Computed values

Q: What does SevenNet-0 (machine-learned potential) give for B20 NiSi [P2$_1$3] (uniaxial strain ∥ [110]: +1.5%)?
A: The energy relative to the unstrained cell is 0.568 meV/atom and the uniaxial stress, positive in tension is 1.029 GPa.